DFT results

Q: What does r2SCAN+rVV10 give for melt-quenched amorphous Se-Ge (39 at.% Ge, balance Se) (remark: a learned potential made the glass; this method failed its lab check; its conductivities tend to be low)?
A: The κ<sub>AF</sub> at 300 K is 0.176 W/m-K and the thermal diffusivity at 300 K is 0.128 mm²/s.

Task: estimate the DFT (r2SCAN) result for amorphous Zr51Mo49 (remark: a learned potential made the glass).
Answer: harmonic heat capacity at 500 K 0.262 J/g·K and harmonic heat capacity at 600 K 0.264 J/g·K

Task: estimate the DFT (r2SCAN) result for a-Mo-Si-Al (29 at.% Si and 22 at.% Al, balance Mo) (remark: a learned potential made the glass; this method failed its lab check).
Answer: total thermal conductivity κ<sub>tot</sub> at T = 300 K 4.05 W/m-K, electronic part of the thermal conductivity (κ<sub>el</sub>) at 300 K 3.41 W/m-K and lattice component of the thermal conductivity at 300 K 0.64 W/m-K

Task: estimate the DFT (r2SCAN) result for a-Zr-Ti-Al (24 at.% Ti and 13 at.% Al, balance Zr) (remark: a learned potential made the glass; this method failed its lab check).
Answer: total thermal conductivity (T = 600 K) 9.92 W/m-K

Task: estimate the r2SCAN with HSE06's shift result for melt-quenched amorphous tin hafnium oxide (Sn<sub>0.71</sub>Hf<sub>0.29</sub>O<sub>2</sub>) (remark: a learned potential made the glass).
Answer: refractive index at 633 nm 2.061

Task: estimate the r2SCAN+rVV10 result for melt-quenched amorphous Te-Si-Se (17 at.% Si and 13 at.% Se, balance Te) (remark: a learned potential made the glass).
Answer: harmonic heat capacity at 100 K 0.176 J/g·K, harmonic heat capacity at 150 K 0.200 J/g·K, harmonic heat capacity at 200 K 0.213 J/g·K, harmonic heat capacity at 250 K 0.221 J/g·K, harmonic heat capacity at 300 K 0.226 J/g·K and harmonic heat capacity at 400 K 0.231 J/g·K

Task: estimate the r2SCAN+rVV10 result for melt-quenched amorphous tantalum zirconium oxide (Ta<sub>0.84</sub>Zr<sub>0.16</sub>O<sub>2.42</sub>) (remark: a learned potential made the glass).
Answer: harmonic heat capacity at 100 K 0.132 J/g·K, harmonic heat capacity at 150 K 0.195 J/g·K, harmonic heat capacity at 200 K 0.243 J/g·K, harmonic heat capacity at 250 K 0.280 J/g·K, harmonic heat capacity at 300 K 0.307 J/g·K and harmonic heat capacity at 400 K 0.344 J/g·K

Q: What does r2SCAN+rVV10 give for melt-quenched amorphous zirconium bismuth oxide (Bi/(Zr+Bi) = 0.49) (remark: a learned potential made the glass)?
A: The mass density is 6.93 g cm⁻³.